niobium disilicide [P6₂22, hexagonal], Nb lattice sites left vacant at random, 3.2 defects per 100 lattice sites, i.e. 10% of the Nb sublattice, static lattice, directionally averaged by r2SCAN + Kubo-Greenwood on PBEsol geometries (remark: not checked against measurements) => residual electrical resistivity 170 μΩ·cm, specific residual resistivity of the defects ρ0/c 54 μΩ cm per % of sites
reaction Ru(tmm)(CO)3(g) + CH3OH(g) → Ru(s) + CH3C(CH2)CH3(g) + HCHO(g) + 3 CO(g), tmm: trimethylenemethane by ωB97M(2) with measured sublimation enthalpies (remark: the same calculation in ωB97M-V missed its lab check) => change in enthalpy on reaction, ΔH, at 298 K 1.78 eV
low-density non-crystalline InGaZnO₄ (mass density 5.53 g/cm³), Ga atom (bonded to 4 O at 1.80 to 1.91 Å) (the lower in coupling of 2 such), pristine structure from quench run 5 by HSE06 on r2SCAN geometries (remark: such values missed their lab check; a learned potential made the glass) => nuclear quadrupole coupling constant C_Q of ⁷¹Ga 19.5 MHz
the aqueous cleavage of the Ge-H bond of GeH(SiH3)F-H (a cluster model of SiGe) by HF, 3 further explicit waters, etchant at 1 mol/L, associative path by r2SCAN-D4/SMD//B3LYP-D4 (remark: this method missed its lab check; the change with temperature is unreliable; ωB97M-V's barriers for Ge and SiGe are far above those from measured etch rates) => base-10 logarithm of the per-bond Eyring rate in s⁻¹ at 80 °C and an etchant concentration of 1 mol L⁻¹ -3.6
V,N-codoped monoclinic Hf₀.₅Zr₀.₅O₂ (P21/c) with V on 12.5% of cation sites and N on 6.25% of anion sites, zero stress, one Hf₁₄Zr₁₄V₄O₆₀N₄ special quasirandom structure (SQS) by HSE06 (remark: not checked against measurements) => smallest pseudocubic lattice constant 5.114 Å, intermediate-length cell edge in the pseudocubic setting 5.128 Å, largest pseudocubic lattice parameter 5.343 Å
Be-doped GaN (P63mc, 2.08% of Ga sites substituted, 9.2×10²⁰ cm⁻³), periodic neutral impurities, r2SCAN lattice of the undoped host, spin-orbit coupling neglected by LAK on r2SCAN geometries (remark: not checked against measurements) => hole–dopant coupling strength (RMS matrix element × cell volume, Δk = 0.61 Å⁻¹, 0.17 eV from the VBM) 27 eV Å³
ClF₃/Co(0001), clean surface, coverage 1.19 per nm², reacted: split into Cl (on Co) and 3 × F (on Co), 3 Cl-F bonds opened by rev-vdW-DF2 => d_min(Cl_ads-Co_surf) 2.28 Å
amorphous SiO₂ surface with 4.1 F atoms per nm², reaction RuO4 → RuO4* (with its Ru=O added across a bond of the surface's Si, which opens), 1.45 nm² slab cell, gas phase at 10 Pa by transition-state theory on r2SCAN+rVV10 (remark: this method missed its lab check on sticking probabilities; a higher saddle may lie on the way; an unconfirmed saddle; one patch of a glass that a learned potential made; the product can fall back, so it assumes a further step that takes 1 s; the product is barely a minimum; the slab has a lower form; with estimated vibrations) => base-10 logarithm of the per-site net rate in s⁻¹ at 150 °C, assuming no competing reactions -19.6, base-10 logarithm of the per-site net rate in s⁻¹ at 250 °C, assuming no competing reactions -18.2, base-10 logarithm of the per-site net rate in s⁻¹ at 350 °C, assuming no competing reactions -17.3, base-10 logarithm of the per-site net rate in s⁻¹ at 450 °C, assuming no competing reactions -16.6
ZnF₂(s) [P42/mnm], etch reaction ZnF2(s) + CH4(g) → ZnF(CH3)(g) + HF(g) by HSE06-D3(BJ)//r2SCAN+rVV10 (remark: only r2SCAN+rVV10 has a lab check's verdict) => overall reaction energy per atom removed 3.13 eV
LuAl [Pbcm, orthorhombic], geometry optimized at the r²SCAN level, axis convention c < a < b by LAK => resistivity–mean free path product for transport along a, constant-λ approximation 31.9 ×10⁻¹⁶ Ω m², ρλ along the b axis at constant λ 29.1 ×10⁻¹⁶ Ω m², ρ₀λ product along c (constant mean free path approximation) 16.2 ×10⁻¹⁶ Ω m², ρ·λ (constant-MFP model, with ρ taken as 3/Tr σ) 23.6 ×10⁻¹⁶ Ω m²
CuAu-I ordered InGaAs2 [P-4m2], interstitial P, an ordered alloy, in the lowest form on its migration path by HSE06 (remark: a rival form or path lies close; not checked against measurements) => trace of the relaxation volume tensor for q = +1, EF at the VBM 26.8 Å3, defect relaxation volume in charge state +1 at EF = E_CBM 43.5 Å3
interstitial hydrogen in amorphous indium zinc oxide (In:Zn = 2:1), structure 1, 168 atoms per cell by HSE06 (remark: a learned potential made the glass; not checked against measurements; the RPA puts such levels lower in energy) => Ec − E(+1/-1) between the ground-state sites of the two charge states (q = -1: hydride only) -1.29 eV, (+1/-1) charge transition level below the conduction band minimum, between the most stable site of each charge state -0.61 eV
Mg+Si co-substituted rocksalt GaN (cation-site fractions: 4.17% Mg, 4.17% Si), zero stress, one Ga₄₄Mg₂Si₂N₄₈ special quasirandom structure (SQS) by r2SCAN+rVV10 (remark: not checked against measurements) => a lattice parameter 4.202 Å
alpha-GeTe [R3m], Sb on Ge's site, with the pure elements as reservoirs by HSE06 (remark: not checked against measurements) => formation energy with the Fermi level at midgap 0.46 eV, favored charge state for the Fermi level at the gap center 1 e, formation energy at the VBM for charge state +1 0.09 eV
osmium [P6₃/mmc, hexagonal], freestanding 1.51-nm-thick (0001)-oriented thin film, d = 7 ML, current parallel to [11̄00], T = 300 K by r2SCAN (remark: not checked against measurements) => ballistic conductance normalised to width 26.5 G₀/nm, Sharvin conductance per unit area 1.36 ×10¹⁵ S/m², ballistic conductance per area normalized to the bulk value 1.21, bulk-normalized conductivity (CRTA, same τ as bulk) 1.02
sinoite (disilicon dinitride oxide), B_Si-N_O, net charge +2 e by r2SCAN (remark: such values missed their lab check; the ground state's spin is unsure) => N 1s binding energy shift from the defect-free crystal in the initial-state approximation, for one atom 3.5 Å from the defect centre (lower value of 2 site types at this distance) 1.93 eV, initial-state N 1s core-level binding energy shift relative to the pristine crystal for an atom 3.5 Å from the defect center (higher value of 2 inequivalent site types at that distance) 2.01 eV, defect-induced change in the 1s binding energy of one nitrogen atom 3.8 Å from the center of the defect (initial-state model, relative to the perfect crystal) 2.11 eV
single Au adatom at a close-packed step on vicinal Mo(110) by r2SCAN+rVV10 (remark: this method missed its lab check on metal adatoms; the slab's magnetism may be an artefact) => adsorption energy at the step foot, relative to the free atom (negative = bound) -4.550 eV
bare RuAl(110) surface, In atom (in CH3In; bonded to C, and to 2 Ru and 2 Al of the surface) of reacted InMe3 (split into CH3In (on Al and Ru) and 2 × CH3 (on Al and Ru)), 1.00 nm⁻² coverage by RPBE ΔSCF on r2SCAN+rVV10 geometries (remark: its lab check passed, but had no case like this; its calibration, in a metal, may not carry over; other products may be lower) => In 3d5/2 binding energy (referenced to the Fermi level, calibrated to one measured line) 443.80 eV
amorphous 2:1:2 indium-gallium-zinc oxide, H atom (of a hydroxyl; nearest O at 1.017 and 1.58 Å; its O has Ga at 1.93 Å (which has 5 O), Zn at 2.12 Å (5 O), In at 2.27 Å (5 O)) at an O vacancy holding two H (charge +2; as one H on metal and a hydroxyl; the missing O was bonded to 2 In, 1 Ga and 1 Zn; nearest metals Zn at 1.9 Å, In at 2.2 Å, Ga at 2.4 Å, In at 2.6 Å and Zn at 3.2 Å) by r2SCAN (remark: such values missed their lab check, which had only other elements; a learned potential made the glass) => C_Q (e²qQ/h) of ²H 0.153 MHz, electric field gradient asymmetry parameter 0.02
the aqueous oxidation of the Ge-Ge bond of Ge(GeH3)3-GeH3 (a cluster model of germanium) by HO2⁻, 3 further explicit waters, etchant at 1 mol/L, an alternative to the lowest path found, one-step oxidation by LC-ωPBE-D3(BJ)/SMD//B3LYP-D4 (remark: this method missed its lab check; ωB97M-V's barriers for Ge and SiGe are far above those from measured etch rates) => Gibbs free energy of activation ΔG‡ at 25 °C for the greatest climb from the reactants or any previously reached minimum 149.0 kJ/mol
cubic indium oxide, Ta_In defect, charge +2, on the In site with 6 O at 2.13 to 2.23 Å, atom: In with 6 O at 2.15 to 2.31 Å, 3.4 Å from the defect by PBEsol ΔSCF on r2SCAN geometries (remark: such values missed their lab check, which had only other elements) => In 3d BE shift referenced to the same crystallographic site in the pristine host 0.80 eV, In 3d core-level shift with respect to the site-averaged pristine bulk value 0.77 eV
gas-phase dissociative electron attachment e⁻ + P(OEt) → P + OEt⁻ by PBE0-D3(BJ)//ωB97X-D3(BJ) (remark: not checked against measurements) => 0 K thermochemical threshold energy 1.75 eV
NiZnSb [F4̄3m, cubic] by HSE06 (remark: not checked against measurements) => total Fermi surface area, summed over both spins 31.0 Å⁻², average Fermi velocity 11.2 ×10⁵ m/s, density of states at the Fermi level 0.296 states/(eV atom)
a-In-Zn-O (cation ratio In:Zn = 1:3), O atom (bonded to 4 Zn; 3.10 Å from the defect) at an O vacancy holding one H (charge +1; as H on metal; the missing O was bonded to 1 In and 3 Zn; nearest metals Zn at 1.9 Å, Zn at 1.9 Å, Zn at 2.5 Å, In at 2.7 Å and In at 3.3 Å) by r2SCAN (remark: not checked against measurements; a learned potential made the glass; the structure isn't a minimum in HSE06; without the cell's charged background, about 0.2 eV higher per unit of positive charge; with the core hole its sign may differ) => O 1s binding energy shift in the initial-state approximation, relative to the O mean in the pristine film -0.04 eV, defect-induced initial-state shift in the O 1s binding energy of the same atom -0.05 eV